Computed values

At the PET-OMat-S (machine-learned potential) level, Ge1 N1 Sr2 Zn1 (P2₁/m, No. 11) shows a lowest ω_opt(Γ) (< 0 if imaginary) of 54.06 cm-1.

According to rev-vdW-DF2, YSe5 (Cmcm) has a computed VBM–CBM gap of 0.0 eV.

According to r2SCAN, La2Lu2In2O (I4/mmm) has a crystal density of 7.841 g/cm^3, a ⟨d_NN⟩ of 2.720 Å, a lattice parameter a of 4.665 Å, a lattice constant c of 17.00 Å and a Lu-site bond length averaged over the 2 nearest neighbours of 2.332 Å.

According to LDA, Au1 C4 Cs2 Cu1 (P4/mmm, No. 123) (remark: without LO-TO splitting) has a top zone-centre optical mode of 2009 cm-1.

At the PBEsol level, Cu1 Mn3 (Pmmn, No. 59) (under uniaxial strain of -2.25% in the [001] direction) (remark: doubtful) shows a lattice parameter a of 4.005 Å, a cell parameter along the b axis of 5.023 Å, a lattice constant c of 4.184 Å, a crystal density of 9.010 g/cm^3, a ⟨d_NN⟩ of 2.422 Å and a shortest Mn–X distance (X in the first shell) of 2.420 Å.

According to PBEsol, Cu3 Pd4 Sn2 (C2/m, No. 12) (biaxially strained by +1% in the (100) plane) has a DOS within ~0.2 eV of E_F of 0.284 states/eV per atom, an E_strained − E_unstrained of 2.028 meV atom⁻¹ and an average in-plane stress (σ_xx + σ_yy)/2 (tensile > 0) of 2.266 GPa.

According to rev-vdW-DF2, Sb3 Sc1 Se6 (R3̄m, No. 166) (biaxially strained by -0.5% in the (0001) plane) has a volume per atom of 26 Å³ per atom.

At the PBEsol level, Cd1 Mn1 Te2 (Cm, No. 8) ((001)-plane biaxial strain: +2%, cell clamped out of plane) shows a highest spin magnetic moment among all atomic sites of 4.169 μ_B, an E_strained − E_unstrained of 7.042 meV atom⁻¹ and an average in-plane stress (σ_xx + σ_yy)/2 (tensile > 0) of 1.750 GPa.

At the r2SCAN+rVV10 level, Al5 Co1 Ir1 Ta1 (P1, No. 1) shows a heat of formation of -0.4 eV atom⁻¹.

According to r2SCAN+rVV10, ordered SnS₁.₅Se₀.₅ (C2/m, No. 12) (biaxially strained by +2% in the (001) plane) has a computed smallest valence-to-conduction band gap at the same k-point of 1.208 eV.

According to PBEsol, C3 N1 Ti6 (C2, No. 5) (constrained to the Zr₆C₃N lattice) has a DOS within ~0.2 eV of E_F of 0.663 states/eV per atom.

At the PBEsol level, Ca1 Cu6 La1 Sc1 (P6/mmm, No. 191) (constrained to the CaLaGdCu₆ lattice) shows a computed VBM–CBM gap of 0.0 eV.